Calculations on the (10-10) face of hexagonal Pd2AuZn6 (space group P-62m) (19.1 Å film) with PET-OMAD-S (machine-learned potential) yield a surface energy of 1.3 J/m².
With hybrid DFT (HSE06), we obtain for the (11-20) face of trigonal Mg2Ag3In (space group P-3m1) (9.4 Å film) (remark: doubtful: it includes the strain energy of another functional's geometry) a surface energy of 0.8 J/m².
Calculations on the (10-11) surface of Au2Ag3 (space group R-3m) (9.9 Å film) with r²SCAN+SOC yield a surface energy of 1.1 J/m².
With MACE-MPA-0 (machine-learned potential), we obtain for the (101) surface of Sc2BiO2 (space group I4/mmm) (3.5 Å film) a surface energy of 0.6 J/m².
With PET-OMat-S (machine-learned potential), we obtain for the (100) face of tetragonal Nb4W5 (space group I4/mmm) (9.6 Å film) a surface energy of 3.4 J/m².
Calculations on the (11-20) face of rhombohedral MgYAu4Zn2 (space group R-3m) (4.5 Å film) with hybrid DFT (HSE06) (remark: doubtful: it includes the strain energy of another functional's geometry) yield a surface energy of 0.9 J/m².
With DFT (LDA), we obtain for the (110) surface of CsAuSe3 (space group C2/c) (11.0 Å film) (remark: doubtful: it includes the strain energy of another functional's geometry) a surface energy of 0.3 J/m².
Calculations on the (010) face of orthorhombic Ir5RhAl6 (space group Cmmm) (6.3 Å film) with HISS (remark: doubtful: it includes the strain energy of another functional's geometry) yield a surface energy of 2.4 J/m².
With DFT (PBEsol), we obtain for the (101) face of tetragonal Zr4AuAs (space group P4/mcc) (8.4 Å film) a surface energy of 1.7 J/m².
With DFT (LDA), we obtain for the (11-20) face of trigonal Ta2NbWC2 (space group P3m1) (7.7 Å film) (remark: doubtful: it includes the strain energy of another functional's geometry) a surface energy of 3.9 J/m².
Calculations on the (10-10) surface of Ca3AuIn3Ge2 (space group P-62m) (6.3 Å film) with r²SCAN+SOC (remark: doubtful: it includes the strain energy of another functional's geometry) yield a surface energy of 1.0 J/m².
With DFT (r2SCAN), we obtain for the (100) surface of BaFeCoP2 (space group I-4m2) (5.6 Å film) (remark: doubtful) a surface energy of 1.4 J/m².